N12 gives TlRhF6 (space group R-3, No. 148) a calculated energy band gap of 1.11 eV.
PBEsol predicts that Y2Ag2TeSe3 (space group Cm, No. 8) has a directionally averaged hole effective mass (harmonic mean) of 0.373 m_e, a G_VRH of 26.26 GPa, a modulus of elasticity (Hill average) of 67.94 GPa, a highest zone-center phonon frequency of the computed cell of 192.0 cm⁻¹, a ΔE_mix vs. P-421m YAgSe2 and P-421m YAgTe2 of 7.749 meV/atom and a ν_VRH of 0.293.